| formula | system | method | remark | avg. tail tilt vs. surface normal [deg] |
|---|---|---|---|---|
| bare (111)-oriented platinum surface | ordered monolayer of the alkyne C8H6 (R-C≡CH → RCC* + ½ H2, R = phenyl), 4.28 molecules/nm², 2 per cell | rev-vdW-DF2 | this kind of calculation missed its lab check; such tilts were far too large | 20.5 |
| pristine RuO2(110) | ordered monolayer of the sulfonic acid C12H26O3S (R-SO3H → RSO3* + H*, R = dodecyl, H* on a surface anion), 3.4 molecules/nm², 2 per cell | rev-vdW-DF2 | this kind of calculation missed its lab check; r2SCAN+rVV10's magnetism here may be an artefact; such tilts were far too large; without spin, though the layer may be magnetic | 54 |
| 4H-SiC(0001) with one OH on every top-layer Si atom | ordered monolayer of the silanetriol C12H25F3O3Si (O-H* + R-Si(OH)3 → O-Si(OH)2R* + H2O, R = 12,12,12-trifluorododecyl), 4.88 molecules/nm², 2 per cell | rev-vdW-DF2 | this kind of calculation missed its lab check; on the hexagonally stacked one of this polytype's two terraces; such tilts were far too large; the silanes aren't cross-linked | 26.5 |
| bare tetragonal SrTiO3(001), SrO-ended | ordered monolayer of the alcohol C12H26O (R-OH → RO* + H*, R = dodecyl, H* on a surface anion), 4.95 molecules/nm², 3 per cell | rev-vdW-DF2 | this kind of calculation missed its lab check; such tilts were far too large | 31.7 |
| bare Rh(111) | ordered monolayer of the carboxylic acid C7HF5O2 (R-COOH → RCOO* + ½ H2, R = pentafluorophenyl), 4.02 molecules per nm², 2 per cell | rev-vdW-DF2 | this kind of calculation missed its lab check; such tilts were far too large | 4.5 |
| bare GaN(10-10) | ordered monolayer of the carboxylic acid C19H38O2 (R-COOH → RCOO* + H*, R = octadecyl, H* on a surface anion), 4.06 molecules per nm², 2 per cell | rev-vdW-DF2 | this kind of calculation missed its lab check; such tilts were far too large | 44 |
| pristine RuAl(110) | ordered monolayer of the thiol C18H38S (R-SH → RS* + ½ H2, R = octadecyl), 5.32 molecules/nm², 2 per cell | rev-vdW-DF2 | this kind of calculation missed its lab check; r2SCAN+rVV10's magnetism here may be an artefact; such tilts were far too large | 26.5 |
| bare TiO2(110) in the rutile structure | ordered monolayer of the phosphonic acid C12H11O3P (R-PO(OH)2 → RPO3H* + H*, R = biphenyl-4-yl, H* on a surface anion), 5.23 molecules/nm², 2 per cell | rev-vdW-DF2 | this kind of calculation missed its lab check; sensitive to the slab's thickness; such tilts were far too large; not every molecule is bonded to the surface; protons moved, so the layer isn't quite the equation's product | 10 |
| Si(111), with one OH on each top Si atom | ordered monolayer of the aminosilane C8H21NSi (O-H* + R-SiMe2(NMe2) → O-SiMe2R* + HNMe2, R = butyl), 2.23 molecules/nm², 2 per cell | rev-vdW-DF2 | this kind of calculation missed its lab check; such tilts were far too large | 38 |
| bare (111)-oriented copper surface | ordered monolayer of the phosphonic acid C4H11O3P (R-PO(OH)2 → RPO3* + H2, R = butyl), 5.21 molecules/nm², 2 per cell | rev-vdW-DF2 | this kind of calculation missed its lab check; such tilts were far too large; the molecules pull a cation off the surface, and may etch it | 28.5 |
| pristine (10-10) surface of wurtzite ZnO | ordered monolayer of the carboxylic acid C12H24O2 (R-COOH → RCOO* + H*, R = undecyl, H* on a surface anion), 3.98 molecules/nm², 2 per cell | rev-vdW-DF2 | this kind of calculation missed its lab check; such tilts were far too large | 46.5 |
| bare m-HfO2(001) surface | ordered monolayer of the thiol C6HF5S (R-SH → RS* + H*, R = pentafluorophenyl, H* on a surface anion), 3.79 molecules/nm², 2 per cell | rev-vdW-DF2 | this kind of calculation missed its lab check; such tilts were far too large | 34 |
| bare Al(111) | ordered monolayer of the amine C8H19N (R-NH2 → RNH2*, R = octyl), 4.15 molecules per nm², 2 per cell | rev-vdW-DF2 | this kind of calculation missed its lab check; such tilts were far too large | 42.5 |
| bare (110)-oriented tantalum surface | ordered monolayer of the phosphonic acid C6H7O3P (R-PO(OH)2 → RPO3* + H2, R = phenyl), 4.35 molecules/nm², 2 per cell | rev-vdW-DF2 | this kind of calculation missed its lab check; such tilts were far too large | 4.5 |
| bare (0001)-oriented ruthenium surface | ordered monolayer of the carboxylic acid C7H5F9O2 (R-COOH → RCOO* + ½ H2, R = 1H,1H,2H,2H-perfluorohexyl), 3.17 molecules/nm², 2 per cell | rev-vdW-DF2 | this kind of calculation missed its lab check; such tilts were far too large | 36.5 |
| pristine (0001) surface of hexagonal La2O3 | ordered monolayer of the amine C12H27N (R-NH2 → RNH2*, R = dodecyl), 2.99 molecules/nm², 2 per cell | rev-vdW-DF2 | this kind of calculation missed its lab check; such tilts were far too large | 59.5 |